DFT results

- amorphous In-Zn oxide (In:Zn = 1:3), O atom (bonded to 1 In and 3 Zn; 3.71 Å from the defect) at interstitial H (charge -1; as a hydroxyl; nearest metals Zn at 2.3 Å, Zn at 2.5 Å, Zn at 2.7 Å, In at 2.7 Å and In at 2.7 Å): HSE06 on r2SCAN geometries (remark: such values missed their lab check; a learned potential made the glass; it may ionize in a larger cell; metals trap two of the electrons, and in HSE06 such forms are almost never as stable as charge +1) ¹⁷O quadrupole coupling constant (C_Q) 1.38 MHz
- Al3Sc (scandium trialuminide) (space group Pm-3m, no. 221), randomly distributed substitutional Re on Al sites, concentration 4% on the aluminum sublattice, 2.9 per 100 sites overall, frozen ions, orientationally averaged: r2SCAN + Kubo-Greenwood on PBEsol geometries residual (zero-temperature) resistivity 70.7 uOhm cm, specific residual resistivity of the defects ρ_0/c 25 μΩ cm per % of sites
- gas-phase dissociation MgCp(vinyl)⁻ → MgCp + C2H3⁻: ωB97M-V//ωB97X-D3(BJ) (remark: not checked against measurements; the ion is at best metastable) reaction energy for dissociation at 0 K 2.35 eV
- wurtzite gallium mononitride, pair made of Ga-site Sc and a F interstitial defect, charge 0, spin 1/2, about Cs symmetry, nucleus: Ga with 4 N at 1.89 to 1.96 Å, 1.89 Å from the atom with the most spin: r2SCAN on HSE06 geometries (remark: this charge is never the stable one) nuclear quadrupole coupling constant (NQCC) of gallium-69 17.5 MHz, integrated spin magnetization in the atom's Voronoi volume -0.004 electrons
- amorphous In-Ga-Zn oxide (In:Ga:Zn = 10:1:1), O atom (bonded to 3 In; 3.49 Å from the defect) at an O vacancy (charge 0; the missing O was bonded to 4 In; nearest metals In at 1.5 Å, In at 1.9 Å, In at 2.4 Å, In at 2.6 Å and In at 3.7 Å): r²SCAN (remark: such values missed their lab check; a learned potential made the glass; includes a lasting rearrangement of the glass) ¹⁷O quadrupole coupling constant (C_Q) 5.27 MHz, quadrupole asymmetry parameter η 0.44
- Pca2_1 Hf0.5Zr0.5O2(111) ferroelectric capacitor with Rh(111) electrodes under short-circuit boundary conditions, 6 cation planes thick, ordered alloy, fcc Rh strained to fit the film, abrupt single-domain model, polarization counted from cubic fluorite, with 1/2 O removed and 1/2 N added for each outermost cation at its top interface, polarized away from the top interface: PBEsol with a finer k-mesh on r2SCAN+rVV10 geometries (remark: not checked against measurements; includes any change in the interface's reconstruction) energy change from the stoichiometric interface (relative to O2 and N2 at 0 K, uncorrected) 2.16 eV per O replaced
- Zn on Si's site near the interface of pseudomorphic Si0.75Ge0.25 on Si(001), 2.0 Å into the Si from interface 1, at a site bonded to 4 Si: TASK (remark: one site in one model; one charge is only metastable; the same calculation in HSE06 missed its lab check) Fermi level position above the Si0.75Ge0.25 VBM where the stable charge state changes between 0 and -1 -0.05 eV
- Mo (molybdenum) (space group Im-3m, no. 229), F–F complex, with each F sitting off-centre in its own Mo vacancy,, 108-site supercell, 2.30 Å apart on lattice sites 3.15 Å apart, 2 shared host neighbours, one F beside 4 Mo, the other beside 5 Mo: r²SCAN largest of the 2 distinct F off-site displacements 1.29 Å
- otherwise hydrogen-terminated Si(111) surface, band of the bend of SiH bonded to three Si (4 modes per cell) beside the reacting site before the step B2H6(g) → BH3* + BH3(g) (at two neighbouring top atoms (bare Si and bare Si)), 1.2 nm² surface cell: r2SCAN+rVV10 (remark: not checked against measurements) infrared band strength per cell for out-of-plane polarisation 0.0 km/mol
- SiHCl3 adsorbed on the PF3-precovered (4.3 nm⁻²), Co/Si-terminated CoSi(100) surface, supercell area of 1.17 nm²: rev-vdW-DF2 (remark: an adsorbed state may be short-lived) net charge of the adsorbed species by Bader analysis 0.07 e, work function shift upon adsorption -0.35 eV, highest harmonic vibrational frequency of the adsorbate 2253 cm⁻¹
- amorphous In-Ga-Zn-O (In:Ga:Zn = 4:1:1), H atom (of a hydroxyl; nearest O at 0.999 and 1.79 Å; its O has In at 2.25 Å (which has 6 O), In at 2.36 Å (6 O), In at 2.37 Å (4 O)) at interstitial H (charge -1; as a hydroxyl; nearest metals In at 2.6 Å, In at 2.6 Å, In at 2.7 Å, Ga at 3.1 Å and In at 3.1 Å): HSE06 on r2SCAN geometries (remark: such values missed their lab check, which had only other elements; a learned potential made the glass; metals trap two of the electrons, and in HSE06 such forms are almost never as stable as charge +1; includes a lasting rearrangement of the glass) ²H quadrupole coupling constant C_Q 0.200 MHz, quadrupole asymmetry parameter η 0.06
- Sr/Zr co-substituted wurtzite GaN with cation-site fractions of 25% Sr and 25% Zr, zero stress, one Ga24Sr12Zr12N48 SQS supercell, coherent switching path through the planar layered-hexagonal structure: r2SCAN+rVV10 average anion displacement relative to the cations 1.126 Å, path-averaged dynamical charge of the anion -3.07 e
- Mo2C (space group Pbcn), Na on Mo's site: PBEsol on r2SCAN geometries (remark: not checked against measurements) defect formation energy of dissolved Na, chemical potentials fixed by bulk Na and bulk Mo 2.85 eV
- Zr in place of one Ru atom 0.7 Å below the Ru(10-10) surface: RPBE on rescaled rev-vdW-DF2 geometries (remark: the same calculation in rev-vdW-DF2 missed its lab check on pure metals) substitution energy of Zr for Ru relative to bulk Zr and bulk Ru -1.29 eV, segregation energy ΔE_seg referenced to a like site 4.6 Å beneath the surface (negative values favour this site) -0.90 eV
- a-In-Ga-O (cation ratio In:Ga = 1:5), O atom (bonded to 1 In and 2 Ga; 3.40 Å from the defect) at an O vacancy holding two H (charge +2; as one H on metal and a hydroxyl; the missing O was bonded to 1 In and 2 Ga; nearest metals Ga at 1.8 Å, Ga at 1.9 Å, In at 2.3 Å, Ga at 3.1 Å and Ga at 3.3 Å): r²SCAN (remark: such values missed their lab check; a learned potential made the glass) ¹⁷O quadrupole coupling constant (C_Q) 3.48 MHz, quadrupole asymmetry parameter η 0.57
- Si vacancy near the HfO2/Si(001) interface, 0.3 Å into the Si from interface 2, the lower (001) face of Si against HfO2, at a site bonded to 2 O + 2 Si: HSE06 (remark: one site in one model; this method missed its lab check) isotropic 29Si hyperfine parameter at the most spin-polarized atom in charge state -1 -481.7 MHz
- Pca2₁ HfO2 with 6.25% Er on cation sites, compensated by vacancies on 1.56% of O sites, biaxially strained (0%) (111) film, single Hf30Er2O63 SQS, coherent polarization reversal, O-crossing path through Pbcm (cation planes traversed): LDA (remark: not checked against measurements) energy barrier for polarization reversal 164.9 meV per formula unit, end-point energy difference of the switching path (final minus initial) at fixed dopant arrangement 2.6 meV per formula unit, half the switched polarization along c 66.9 μC cm⁻²
- amorphous Ta2O5 with 4.7 OH per nm², reaction O-H* + AlCl3 → O-AlCl2* + HCl (first ligand exchange), 1.27 nm² cell: ωB97M-V//r2SCAN+rVV10 (remark: not checked against measurements; one patch of a glass that a learned potential made; other bonds change too) precursor-state adsorption energy before reaction (negative = bound) -2.92 eV
- bixbyite diindium trioxide, O-site Te, spin-polarized, total moment 0 μB at charge state +6 and 1 μB at charge state +5, not the lowest-energy structure but a metastable one at charge state +6: HISS (remark: it has rearranged away from the named sites; a lower state was found; one charge is never the lowest (negative U); an unsure charge correction; this method missed its lab check) E(6+/5+) - E_VBM 1.89 eV, E_CBM - E(6+/5+) 1.66 eV
- a-In-Zn-O (cation ratio In:Zn = 1:1), O atom (bonded to 2 In and 2 Zn; 2.94 Å from the defect) at an O vacancy holding two H (charge +2; as one H on metal and a hydroxyl; the missing O was bonded to 3 In; nearest metals In at 1.9 Å, In at 2.3 Å, In at 2.7 Å, Zn at 3.3 Å and Zn at 3.4 Å): r²SCAN (remark: such values missed their lab check; a learned potential made the glass; includes a lasting rearrangement of the glass) ¹⁷O quadrupole coupling constant (C_Q) 2.18 MHz, quadrupole asymmetry parameter η 0.50
- α-germanium, substitutional Te impurity, neutral charge state, defect density 1×10²⁰ cm⁻³: r2SCAN + T-matrix and Boltzmann transport (remark: this method missed its lab check; sensitive to a small gap between the defect's levels) average defect scattering rate of 0.5 THz phonons from the force-constant difference alone 0.069 ns⁻¹, average defect scattering rate of 1 THz phonons from the force-constant difference alone 1.2 ns⁻¹, average defect scattering rate of 1.5 THz phonons from the force-constant difference alone 9.4 ns⁻¹, average defect scattering rate of 2 THz phonons from the force-constant difference alone 45 ns⁻¹, average defect scattering rate of 3 THz phonons from the force-constant difference alone 26 ns⁻¹, average defect scattering rate of 4 THz phonons from the force-constant difference alone 11 ns⁻¹
- a-In-Ga-O (cation ratio In:Ga = 3:1), In atom (bonded to 6 O; to 7 O without the defect; 2.60 Å from the defect) at interstitial H (charge -1; as a hydroxyl; nearest metals In at 2.5 Å, In at 2.5 Å, In at 2.6 Å, In at 2.8 Å and In at 3.2 Å): LAK on r2SCAN geometries (remark: such values missed their lab check, which had only other elements; a learned potential made the glass; metals trap two of the electrons, and in HSE06 such forms are almost never as stable as charge +1; includes a lasting rearrangement of the glass) ¹¹⁵In NMR quadrupolar coupling parameter C_Q 149 MHz
- chlorine-modified α-quartz SiO2(0001), obtained from the bare siloxane-terminated surface by replacing 1.4 O/nm² with 2 Cl apiece, 1.44 nm² supercell: r2SCAN+rVV10 (remark: a rebuilt layer, which a real surface needn't reach; from a provisional projection) mean ICOHP in the starting surface of the silicon–oxygen back bonds that remain intact, surface Si subsequently bonded to 1 added Cl -9.13 eV, final-state average ICOHP of the unbroken back bonds to O of surface Si atoms having 1 added Cl neighbours -8.84 eV
- Ni substituting for Al at the (112)[1-10] symmetric tilt grain boundary in θ-CuAl2, one solute atom per 0.83 nm²: r²SCAN (remark: not checked against measurements; the fracture surfaces are metastable) change in ideal work of separation per segregant atom, Rice-Wang thermodynamic model, segregant remaining at its as-fractured site (negative if embrittling) 0.50 eV, work of separation with solute minus that without, per area (solute not moved to another surface site after cleavage) 0.10 J/m^2, E_seg^FS (substitutional in bulk CuAl2 → as-cleaved surface site, negative = bound) -0.56 eV
- gaseous WO(OtBu)2, name: bis(tert-butoxo)oxotungsten: ωB97M-V//ωB97X-D3(BJ) (remark: not checked against measurements) IP_ad 6.92 eV
- SiO2 on Si(001), Si dangling bond (backed by three Si, a centre of the Pb family) near the interface, 0.9 Å into the Si from interface 1, total charge 0, reaction: Si• + H2 → Si-H + H: r²SCAN (remark: one path at one site in one model; the released atom ends up bonded, not free; the same calculation in HSE06 missed its lab check) forward activation energy 0.48 eV
- W(110) with half a monolayer of O adsorbed at three-fold hollows in a (2×1) pattern, C atom (in C2H5; bonded to 3 H and C) of the adsorbed product of the step ZnEt2 → ZnEt* + Et*, areal coverage of 0.88 per square nanometer: r2SCAN ΔSCF on r2SCAN+rVV10 geometries (remark: its lab check passed, but had no case like this; the product may have lower forms) C 1s binding energy (referenced to the Fermi level, calibrated to one measured line) 284.13 eV
- the gas-phase protolysis SiHClI2 + HI → SiHI3 + HCl: ωB97X-D3(BJ) Δ‡S at 298 K and 1 bar (singlet PES, referenced to separated reactants) -143.9 J/(mol K), ZPE contribution to ΔH‡ relative to the separated reactants on the singlet surface 0.7 kJ mol⁻¹
- a-In-Zn-O (cation ratio In:Zn = 1:2), H atom (neighbours Zn at 1.72 Å (which has 4 O), Zn at 1.87 Å (3 O); nearest O at 2.65 and 2.66 Å) at an O vacancy with one H 2.9 Å away (charge -1; as H on metal; the missing O was bonded to 4 Zn; the metals nearest to the vacant site are Zn at 1.5 Å, Zn at 1.6 Å, Zn at 1.8 Å, Zn at 2.3 Å and Zn at 3.2 Å): r²SCAN (remark: such values missed their lab check, which had only other elements; a learned potential made the glass; it may ionize in a larger cell; metals trap two of the electrons, and in HSE06 such forms are almost never as stable as charge +1) ²H quadrupole coupling constant C_Q 0.043 MHz, quadrupole asymmetry parameter η 0.35
- free-standing (001) slab of monoclinic (P21/c) Hf0.5Zr0.5O2 with 6 cation layers, Hf and Zr in alternate planes, 2×1 cell, bare, doped with 1 Y for Hf and 1 interstitial H per 53 Å² cell, dopants in the second cation layer at the face with the lower vacuum level before doping: PBEsol on r2SCAN+rVV10 geometries (remark: the same calculation in r2SCAN+rVV10 missed its lab check; includes a move of the H to the surface) yttrium segregation energy with respect to the slab center (negative values favor segregation) -0.873 eV per Y
- a free-standing (112) film of 8 cation layers cut from tetragonal (P42/nmc) HfO2, indexed on a 3.6 × 3.6 × 5.2 Å cell, with 3 × (O replaced by 2 F) on each face per 36 Å² cell: LDA on r2SCAN+rVV10 geometries (remark: not checked against measurements; it may have no barrier to the lower form; only metastable) γ_surf (mean of both faces, relative to the crystal and free HF and H2O at 0 K) -1.04 J/m^2, E_form referenced to monoclinic P21/c bulk and free molecular HF and H2O at 0 K -180.2 meV per cation, absolute electrostatic potential energy difference between the vacuum regions on either side of the slab 0.04 eV
- amorphous Ga2O3, metal atom (of those within 4 Å) whose 1s level changes most at interstitial H (charge +1): r2SCAN ΔSCF (remark: not checked against measurements; a learned potential made the glass; without the cell's charged background, about 0.2 eV higher per unit of positive charge; some sites include a lasting rearrangement of the glass) average Ga 2p binding energy shift for 31 sites occupied by Ga, with respect to the Ga average in the defect-free film 0.27 eV, minimum Ga 2p core-level binding-energy shift over 31 Ga sites (relative to the Ga mean in the defect-free film) -0.46 eV, maximum ΔE_B(Ga 2p) over 31 Ga-occupied sites, referenced to the mean for Ga in the defect-free film 0.78 eV, average Ga 2p binding energy shift of the 14 Ga atoms coordinated by 4 O, with respect to the Ga average in the defect-free film 0.40 eV, average Ga 2p binding energy shift of the 14 Ga atoms coordinated by 5 O, with respect to the Ga average in the defect-free film 0.22 eV, average Ga 2p binding energy shift of the 3 Ga atoms coordinated by 6 O, with respect to the Ga average in the defect-free film -0.11 eV